{"compound": "Cr2NiCN", "space_group": "Cmc21", "method": "SevenNet-0 (machine-learned potential)", "remark": "doubtful: the cell and its end members may not have kept one structure", "ΔE_mix vs. Cmcm Cr3CN and Cmcm Ni3CN [meV atom⁻¹]": -92.97}